Computed values

Q: What does HISS give for a near-interface As dangling bond backed by Al, Ga and In (one each) in an Al2O3 on As-terminated In0.5Ga0.5As(001) stack (in In0.5Ga0.5As, 0.8 Å from the lower As-terminated In0.5Ga0.5As(001)/Al2O3 interface (no. 2)) (remark: one site in one model; a metastable level in HSE06; the defect moves or rebonds away from this site; the carrier is trapped on other atoms nearby; the same calculation in HSE06 failed its lab check on Si and SiC)?
A: The transition level above valence band of In0.5Ga0.5As (+1/0) is 0.71 eV.

Q: What does harmonic transition-state theory on optB88-vdW//rev-vdW-DF2 give for the elementary step AlH2(N(CH3)2)* → AlH2* + N(CH3)2* over the Al/Rh-terminated RhAl(110) slab (remark: the same calculation in rev-vdW-DF2 missed its lab check on barriers)?
A: The log10 of the forward rate constant in s⁻¹ (200 °C) is 2.5, the log10 of the forward rate constant in s⁻¹ (300 °C) is 4.0, the log10 of the forward rate constant in s⁻¹ (400 °C) is 5.0, the log10 of the backward rate constant in s⁻¹ (300 °C, per site at unit coverages) is 10.9 and the log10 of the reaction probability per collision from the gas (300 °C) is 0.0.

Task: estimate the DD-PBE0 on HSE06 geometries result for a defect pair of an arsenic substitutional on silicon and a carbon substitutional on oxygen (AsSi–CO) in alpha-quartz silica (P3221) (charge 0, spin 1/2, about C1 symmetry, nucleus: Si with 4 O at 1.60 to 1.64 Å, 2.81 Å from the atom with the most spin).
Answer: net spin on the atom (in its Voronoi cell) 0.013 electrons

Task: estimate the PBE0-D3(BJ)//ωB97X-D3(BJ) result for the gas-phase ion-pair formation e⁻ + B(vinyl)Cl2 → B(vinyl)Cl⁺ + Cl⁻ + e⁻ (remark: not checked against measurements).
Answer: thermochemical threshold energy at 0 K 8.36 eV

Task: estimate the HSE06 on r2SCAN geometries result for an H atom (of a hydroxyl; nearest O at 0.972 and 2.28 Å; its O has Zn at 2.06 Å (which has 4 O), In at 2.28 Å (6 O), In at 2.29 Å (6 O)) at interstitial H (charge +1; as a hydroxyl; nearest metals Zn at 2.5 Å, In at 2.6 Å, In at 2.6 Å, Zn at 2.6 Å and Zn at 2.9 Å) in amorphous In-Zn oxide (In:Zn = 1:1) (remark: such values missed their lab check, which had only other elements; a learned potential made the glass; includes a lasting rearrangement of the glass).
Answer: quadrupole coupling C_Q of ²H 0.280 MHz and field-gradient asymmetry η 0.03

Q: What does PBE0-D3(BJ)//ωB97X-D3(BJ) give for the gas-phase dissociative electron attachment e⁻ + n-C4F9 → CF3CF2CF2CF⁻ + F (parent molecule: nonafluorobutyl radical) (remark: not checked against measurements)?
A: The thermochemical threshold energy at 0 K is 2.76 eV.

Task: estimate the PBEsol (partly with r2SCAN force constants) + T-matrix and Boltzmann transport result for a substitutional calcium atom (CaGe) in germanium (q = -2, Ca relaxed off-site to a vacancy–interstitial-like geometry, no electron–phonon scattering, defect density 1e20 cm⁻³, T = 300 K, relaxation time approximation) (remark: the same calculation in r2SCAN missed its lab check on dopants that give free carriers; from a small supercell, whose images affect the defect strongly; the host's gap nearly or wholly closes in this functional; rough, as an atom is too loosely held to be harmonic; sensitive to a small gap between the defect's levels).
Answer: phonon frequency (below which 50% of the heat is carried) 0.72 THz and phonon mean free path (below which 50% of the heat is carried) 970 nm

Q: What does LDA give for wurtzite GaN alloyed with Sc at 41.7% of the cation sites ((0001) film, εxx = εyy = -3%, single SQS cell (Ga28Sc20N48)) (remark: the same calculation in r2SCAN+rVV10 missed its lab check)?
A: The optical permittivity perpendicular to c is 6.21 and the optical permittivity along c is 6.41.

Task: estimate the GGA-PBEsol result for zinc blende AlN with B on 4.17% of the cation sites (stress-free, one quasi-random Al46B2N48 cell) (remark: not checked against measurements).
Answer: energy relative to the wurtzite phase 43.0 meV per formula unit

Task: estimate the r2SCAN on HSE06 geometries result for a carbon substitutional on aluminum (CAl) in alpha-alumina (charge 0, spin 1/2, about C3 symmetry, nucleus: Al with 6 O at 1.83 to 2.12 Å, 3.17 Å from the atom with the most spin, mean of 3 alike).
Answer: quadrupole coupling eQVzz/h of ²⁷Al 4.74 MHz and net spin on the atom (in its Voronoi cell) 0.007 electrons

Task: estimate the r2SCAN-D4//ωB97X-D3(BJ) result for electron-impact ion-pair formation from gas-phase W(PF3) giving W⁺ + PF3⁻ (remark: not checked against measurements; a ground state's spin is unsure).
Answer: thermochemical threshold energy at 0 K 9.17 eV

Task: estimate the optB88-vdW//rev-vdW-DF2 result for the reaction Ru(chd)(CO)3* → Ru(cyclo[CH2CHCHCHCHCH])(CO)3* + H* on Ru(0001) precovered with 10.1 H per nm² (1.59 nm² cell, chd: 1,3-cyclohexadiene) (remark: the same calculation in rev-vdW-DF2 missed its lab check on clean surfaces' barriers; the search may have missed a lower arrangement of the layer).
Answer: activation barrier from the adsorbed reactant 0.91 eV, energy of the transition state relative to the gas-phase reactant -1.94 eV and energy of the transition state less that on the clean surface, both relative to the gas 0.91 eV

Task: estimate the r2SCAN+rVV10//rev-vdW-DF2 result for the reaction HCl* → Cl* + H* on Co/Si-terminated CoSi(100) precovered with 8.5 Cl per nm² (surface cell area 1.17 nm²) (remark: not checked against measurements; the surface itself rearranges; the layer rearranges into a higher form than its reference, and a lower one may exist; the slab's lower magnetic state isn't used).
Answer: reaction energy (each species adsorbed separately) 0.29 eV

Q: What does optB88-vdW//r2SCAN+rVV10 give for an inhibitor layer of hexafluoroacetylacetone (enol) (bound by Hhfac + OH* → C5HO2F6* + H2O) on amorphous HfO2 film surface with an areal OH density of 6.7/nm² (1.19 nm² supercell) (remark: r2SCAN+rVV10 missed its lab check on layers' densities and losses; one patch of a glass that a learned potential made)?
A: The saturation coverage (until sites run out or further molecules gain over 0.6 eV less than the first) is 2.5 molecules per nm².

Task: estimate the ωB97M-V/SMD//B3LYP-D4 with no outer waters result for [Cu(C4H2O4)(H2O)3](aq) (square pyramidal, doublet, ligand bound by 2 carboxyl O; ligand, in any protonation state: maleate).
Answer: HOMO energy -9.866 eV, LUMO energy (may be a diffuse state) -0.609 eV, continuum solvation energy -242.0 kJ/mol and dipole moment 21.29 D

Q: What does r²SCAN give for an O atom (bonded to 2 In and 1 Ga; 2.69 Å from the defect) at an O vacancy (charge 0; the missing O was bonded to 1 Ga and 2 Zn; nearest metals Ga at 1.6 Å, Zn at 1.7 Å, Zn at 1.8 Å, In at 3.0 Å and Ga at 3.4 Å) in a-InGaZnO (In:Ga:Zn = 5:1:3) (remark: not checked against measurements; a learned potential made the glass; with the core hole its sign may differ)?
A: The initial-state O 1s binding-energy shift (relative to its element's mean in the defect-free film) is 0.30 eV and the initial-state O 1s binding-energy shift (relative to the same atom without the defect) is -0.12 eV.

Task: estimate the r2SCAN+rVV10 result for a w-AlN(0001) capacitor (Pt(110) electrodes, shorted, V = 0) (thickness = 8 cation planes, misfit strain applied to the fcc Pt electrodes, abrupt interfaces and a single domain assumed) (remark: not checked against measurements; an electrode reconstructed).
Answer: out-of-plane zero-field polarization of the structure in the film's middle (counted from the layered hexagonal structure) 134.7 μC/cm², electric displacement field in the film's middle 134.3 μC/cm² and out-of-plane strain in the film's middle (relative to the bulk at the same in-plane lattice) 0.0 %

Q: What does r2SCAN+rVV10 give for the etch step (*N)3SiF + H2O(g) → (*N)2SiF(OH) + *NH (H2O breaking the Si-N back bond) on non-crystalline Si3N4 with surface concentrations [NH2] = 4.3 nm⁻² and [NH] = 4.3 nm⁻² (attack on the 1.74 Å bond of the Si with pre-reaction bonds to F (1.61 Å) and N (1.74, 1.74, 1.75 Å), in a cell of 1.16 nm²) (remark: its edge-sharing tetrahedra may be unusually reactive; one patch of a glass that a learned potential made; one site of one small amorphous model; the surface is metastable, as it has a lower form)?
A: The zero-point correction to the reaction energy (from the separated reactants to the product) is 0.11 eV.

Task: estimate the PBEsol ΔSCF on r2SCAN geometries result for a Ta atom (bonded to 6 N at 2.15 to 2.27 Å and 1 Ta at 2.85 Å; 4.3 Å into the electrode from the electrode's outer plane) in a stack of TaN(001)–amorphous HfO2–TaN(001) junction (remark: atoms' shifts narrowly missed their lab check; one small model of the interface).
Answer: difference of the Ta 4f binding energy from that of gaseous TaF5 (the solid's counted from the Fermi level, and the gas's from the vacuum level) -11.36 eV, core-level Ta 4f binding-energy shift (relative to the mean line inside the electrode) -0.03 eV, initial-state part of the Ta 4f shift (relative to the mean line inside the electrode) -0.02 eV and final-state (screening) part of the Ta 4f shift (relative to the mean line inside the electrode) -0.01 eV

Q: What does r2SCAN+rVV10 give for one Ne atom in Si28B6P4O75 model of BPSG with three B and two P for every 14 Si (at rest in the lowest-energy site of one cell, centered 3.05 Å from the nearest atom of the pristine glass, shortest contact Ne–O 3.05 Å) (remark: the glass is a bond-switching model)?
A: The Bader charge of Ne is -0.02 e, the largest displacement of an atom of the glass is 0.02 Å and the strain energy of the glass is 0.00 eV.

Task: estimate the HSE06+D3(BJ) result for an interstitial H defect in the near-interface region of an amorphous HfO2/monolayer WS2 stack (0.4 Å into the monolayer WS2 from interface 2, bonded to 1 O at charge +1, bonded to 1 Hf at charge -1) (remark: one site in one model).
Answer: net spin moment (charge state +1) 0.00 μB, length of the H atom's shortest bond, to O (charge state +1) 0.961 Å and intrinsic atomic orbital (IAO) charge of the H atom (charge state +1) 0.36 e

Task: estimate the r²SCAN result for an In atom (bonded to 5 O; to 6 O without the defect; 2.41 Å from the defect) at an O vacancy holding one H (charge +1; as H on metal; the missing O was bonded to 2 In and 2 Zn; nearest metals Zn at 2.0 Å, In at 2.1 Å, In at 2.4 Å, Zn at 2.6 Å and Zn at 3.1 Å) in a-InGaZnO (In:Ga:Zn = 3:1:1) (remark: not checked against measurements; a learned potential made the glass; without the cell's charged background, about 0.2 eV higher per unit of positive charge; with the core hole its sign may differ).
Answer: initial-state In 1s binding-energy shift (relative to its element's mean in the defect-free film) 0.46 eV and initial-state In 1s binding-energy shift (relative to the same atom without the defect) 0.46 eV

Task: estimate the rev-vdW-DF2 result for one Mo-for-Al substitution 5.8 Å deep in RuAl(100) with Al termination.
Answer: height of Mo above the clean surface's top atoms -5.78 Å, displacement of Mo from the lattice site 0.02 Å, distance from Mo to the nearest Ru 2.59 Å, distance from Mo to the nearest Al 3.00 Å, Bader charge of Mo 0.80 e and largest displacement of a host atom 0.05 Å

Q: What does LAK on r2SCAN geometries give for an O atom (bonded to 2 Ga and 1 Zn; 3.69 Å from the defect) at an O vacancy holding one H (charge -1; as H on metal; the missing O was bonded to 3 Ga; nearest metals Ga at 1.5 Å, Ga at 1.7 Å, Ga at 1.9 Å, Ga at 3.3 Å and Ga at 3.5 Å) in amorphous gallium zinc oxide with an atomic Ga:Zn ratio of 5:1 (remark: such values missed their lab check; a learned potential made the glass; metals trap two of the electrons, and in HSE06 such forms are almost never as stable as charge +1)?
A: The quadrupole coupling C_Q of ¹⁷O is 5.60 MHz.

Q: What does rev-vdW-DF2 give for an ordered monolayer of the phosphonic acid C2H7O3P (R-PO(OH)2 → RPO3H* + ½ H2, R = ethyl) on bare Cu(100) (5.26 molecules per nm², 2 per cell) (remark: a proton has passed between the heads, so the equation gives their average form)?
A: The mean number of bonds to the surface is 2.5 per molecule and the mean bond length from the molecule's O to the surface's Cu is 2.03 Å.

Task: estimate the HSE06 on r2SCAN geometries result for an O atom (neighbours Ga at 1.89 Å (which has 4 O), In at 2.14 Å (5 O), In at 2.15 Å (5 O); 2.33 Å from the defect) at an O vacancy holding one H (charge -1; as H on metal; the missing O was bonded to 1 In, 1 Ga and 1 Zn; nearest metals In at 2.2 Å, In at 2.6 Å, Ga at 3.3 Å, Zn at 3.6 Å and Ga at 3.8 Å) in a-InGaZnO (In:Ga:Zn = 2:1:1) (remark: such values missed their lab check; a learned potential made the glass; it may ionize in a larger cell; metals trap two of the electrons, and in HSE06 such forms are almost never as stable as charge +1; includes a lasting rearrangement of the glass).
Answer: quadrupole coupling C_Q of ¹⁷O 6.15 MHz and field-gradient asymmetry η 0.43

Q: What does ωB97M-V/SMD//B3LYP-D4 give for the intermediate in the aqueous cleavage of the Si-O bond of Si(CH2NH2)(OH)2-OSiH3 (a cluster model of a low-k film or a silane's monolayer) by HF2⁻ (3 further explicit waters, etchant at 1 mol/L, associative path; at this point: adduct)?
A: The Si-O Wiberg bond order (bond to the leaving group) is 0.51, the intrinsic atomic orbital charge on the central Si is 1.82 e, the intrinsic atomic orbital charge on the leaving O is -1.03 e and the Si-F Wiberg bond order (new bond) is 0.46.

Task: estimate the r2SCAN+rVV10 result for a Hf atom (in Cl3Hf; bonded to 3 Cl, and to 3 O of the surface) of the adsorbed product of the step O-H* + HfCl4 → O-HfCl3* + HCl on TiN(111), with a full layer of O in the places of the next N, and H on one O in three (coverage 1.08 per nm²) (remark: an idealized termination; the product may have lower forms).
Answer: shortest bond length Hf-Cl 2.34 Å, longest bond length Hf-Cl 2.42 Å, shortest bond length Hf-O (to the surface) 2.18 Å, longest bond length Hf-O (to the surface) 2.24 Å and height above the adsorbate-free surface's top heavy atom 1.5 Å

Q: What does r2SCAN+rVV10 give for the reaction [C2H3O2]* + Hf(NMe2)4 → NMe2* + [C2H3O2]Hf(NMe2)3* (Hf(NMe2)4 = tetrakis(dimethylamido)hafnium) at a full inhibitor layer of acetic acid (bound by AcOH + OH* → C2H3O2* + H2O; 3.8 per nm²) on disordered RuO2 layer on Ru(0001), with 3.8 OH per nm² (a model of ruthenium's native oxide) (1.57 nm² cell) (remark: not checked against measurements; from a constrained structure, not a true saddle; one patch of a glass that a learned potential made; other bonds change too)?
A: The transition-state energy (relative to the separated reactants) is -1.47 eV.

Task: estimate the r2SCAN (VASP) result for Ca substituting for Ag at an intrinsic stacking fault (ISF) on (111) in silver (Fm-3m).
Answer: Bader charge of Ca (on the site nearest the fault plane) 1.4 e, shortest Ca-Ag distance (on the site nearest the fault plane) 2.971 Å, displacement of Ca off its site (on the site nearest the fault plane) 0.00 Å, Bader charge of Ca (far from the fault) 1.4 e, shortest Ca-Ag distance (far from the fault) 2.969 Å and displacement of Ca off its site (far from the fault) 0.00 Å

Q: What does harmonic transition-state theory on r2SCAN+rVV10//rev-vdW-DF2 give for SiBrN(CH3)2* → N(CH3)2* + SiBr* on Si-terminated tetragonal WSi2(112) (remark: the same calculation in rev-vdW-DF2 missed its lab check on barriers)?
A: The log10 of the forward rate constant in s⁻¹ (200 °C) is 12.1, the log10 of the forward rate constant in s⁻¹ (300 °C) is 12.3, the log10 of the forward rate constant in s⁻¹ (400 °C) is 12.4 and the log10 of the backward rate constant in s⁻¹ (300 °C, per site at unit coverages) is 10.5.

Q: What does PBE0-D3(BJ)//ωB97X-D3(BJ) give for the unimolecular decomposition of RuHF3(g) to RuF3(g) and H(g) (remark: not checked against measurements; a ground state's spin is unsure)?
A: The bond dissociation energy at 0 K is 2.14 eV.